Calculated properties

Crystal, Space group, Functional, Remark, Computed band gap [eV]
NaErPoTe, #166, GGA-PBEsol, not the ground state, 0.00
MgAg2SnS4, P-42m, GGA-PBEsol, -, 0.40